Compound  Symmetry  Functional  Remark  Result  expt.
NiTl7OF  P-3m1  r2SCAN  -  max. atomic moment 1.66 μB; saturation magnetisation μ_0M_s 0.10 T; spin polarization ratio at the Fermi energy (absolute value) 3 %  -
tetragonal VMnFe₄Si₂  I4₁/amd  PBE  -  max. atomic moment 2.62 μB; saturation magnetisation μ_0M_s 0.52 T; spin polarization ratio at the Fermi energy (absolute value) 93 %; energy change from FM to the most stable non-FM ordering 99 meV per magnetic atom  -
pseudo-hollandite TlCr₅S₈  -  r2SCAN  -  max. atomic moment 2.73 μB; saturation magnetisation μ_0M_s 0.00 T; energy change from FM to the most stable non-FM ordering -12 meV per magnetic atom  -
orthorhombic MgNiPtO₄  Imma  r²SCAN+U  -  max. atomic moment 1.68 μB; saturation magnetisation μ_0M_s 0.00 T; energy change from FM to the most stable non-FM ordering -90.6 meV per magnetic atom  -
tetragonal Ca₂Eu₃Br₄F₆  I4mm  r²SCAN+rVV10  the magnetic order is undecided  max. atomic moment 6.76 μB; saturation magnetisation μ_0M_s 0.85 T; energy change from FM to the most stable non-FM ordering 0.0 meV per magnetic atom  -
TiCrBe2  P4/mmm  r2SCAN  -  max. atomic moment 2.24 μB; saturation magnetisation μ_0M_s 0.36 T; spin polarization ratio at the Fermi energy (absolute value) 13 %; energy change from FM to the most stable non-FM ordering 2 meV per magnetic atom  -
CoMnF6  P2/c  r²SCAN+U  -  max. atomic moment 3.26 μB; saturation magnetisation μ_0M_s 0.00 T; energy change from FM to the most stable non-FM ordering -93 meV per magnetic atom  -
Fe6Zn2CN  Amm2  r2SCAN  -  max. atomic moment 2.48 μB; saturation magnetisation μ_0M_s 0.00 T; spin polarization ratio at the Fermi energy (absolute value) 0.0 %; energy change from FM to the most stable non-FM ordering -57 meV per magnetic atom  -
tetragonal Li₂MnSn  P4/nmm  r2SCAN  -  max. atomic moment 4.10 μB; saturation magnetisation μ_0M_s 0.00 T; energy change from FM to the most stable non-FM ordering -199.5 meV per magnetic atom  -
T-lanthanum copper oxide  I4/mmm  r²SCAN+rVV10  -  max. atomic moment 0.50 μB; saturation magnetisation μ_0M_s 0.00 T; energy change from FM to the most stable non-FM ordering -92 meV per magnetic atom  La2CuO4 (Cmce): ordered moment = 0.5 μB (for Cu, neutron diffraction)
tetragonal Rb₂MoBr₆  I4/mmm  r²SCAN+rVV10  -  max. atomic moment 1.46 μB; saturation magnetisation μ_0M_s 0.00 T; energy change from FM to the most stable non-FM ordering -6 meV per magnetic atom  -
K2Mn3S4  Ibam  r2SCAN  -  max. atomic moment 4.07 μB; saturation magnetisation μ_0M_s 0.00 T; energy change from FM to the most stable non-FM ordering -316 meV per magnetic atom  -
MgMn2  P63/mmc  r2SCAN  -  max. atomic moment 3.73 μB; saturation magnetisation μ_0M_s 0.00 T; spin polarization ratio at the Fermi energy (absolute value) 0.0 %; energy change from FM to the most stable non-FM ordering -229.9 meV per magnetic atom  -
Chevrel-phase GdMo₆Se₈  -  r2SCAN  the magnetic order is undecided  max. atomic moment 6.97 μB; saturation magnetisation μ_0M_s 0.00 T; spin polarization ratio at the Fermi energy (absolute value) 0.0 %; energy change from FM to the most stable non-FM ordering -1 meV per magnetic atom  -
KFeCoAs2  P4/nmm  r2SCAN  -  max. atomic moment 2.82 μB; saturation magnetisation μ_0M_s 0.00 T; spin polarization ratio at the Fermi energy (absolute value) 0.0 %; energy change from FM to the most stable non-FM ordering -286 meV per magnetic atom  -
NaPt2CrO6  P63/mcm  r²SCAN+U  the magnetic order is undecided  max. atomic moment 2.45 μB; saturation magnetisation μ_0M_s 0.25 T; energy change from FM to the most stable non-FM ordering 0.0 meV per magnetic atom  -